Computed values

According to HSE06@PBE, GaAlSb2 in P-4m2 has a computed minimum direct band gap of 1.140 eV.
At the PBE0@PBE level, MgAg₆Cl₈ in Fm3̄m, no. 225 (+1.6% biaxial strain in the (110) plane, other dimensions held) shows a computed minimum direct band gap of 3.385 eV.